Calculations on trigonal O2Sc2Se [P-3m1, #164] with r2SCAN yield a calculated density of 4.66 g/cm^3, a formation energy ΔEcp relative to the most competing phases of 11 meV/atom and an E_coh of 6.47 eV per atom.
With r2SCAN, we obtain for YC [Fm-3m] a calculated density of 5.09 g/cm^3, a formation energy ΔEcp relative to the most competing phases of 379 meV/atom, an E_coh of 5.95 eV per atom and a Fermi-level density of states of 0.79 per eV per atom.
Calculations on tetragonal C4TaTi4 [I4/m, #87] with r2SCAN yield a calculated density of 6.78 g/cm^3, a formation energy ΔEcp relative to the most competing phases of 55 meV/atom, an E_coh of 7.25 eV per atom and a Fermi-level density of states of 0.43 per eV per atom.
Calculations on monoclinic K2LiO4V [C2/m, #12] with r2SCAN yield a calculated density of 2.76 g/cm^3, a formation energy ΔEcp relative to the most competing phases of -13 meV/atom and an E_coh of 4.86 eV per atom.
With r2SCAN, we obtain for orthorhombic Cu4Pt3Zn [Pmmm, #47] a calculated density of 14.24 g/cm^3, an E_coh of 4.53 eV per atom and a Fermi-level density of states of 0.379 per eV per atom.
With r2SCAN, we obtain for orthorhombic Ge2Sc [Cmcm, #63] a calculated density of 5.72 g/cm^3, a formation energy ΔEcp relative to the most competing phases of 20 meV/atom, an E_coh of 4.50 eV per atom and a Fermi-level density of states of 0.37 per eV per atom.
With r2SCAN+rVV10, we obtain for tetragonal Ag2BeSnTe4 [I-4, #82] a calculated density of 5.95 g/cm^3, a formation energy ΔEcp relative to the most competing phases of 23 meV/atom and an E_coh of 3.18 eV per atom.
Calculations on CaLaCrMoO6 [Pc] with r2SCAN+U yield a calculated density of 5.87 g/cm^3 and a formation energy ΔEcp relative to the most competing phases of 19 meV/atom.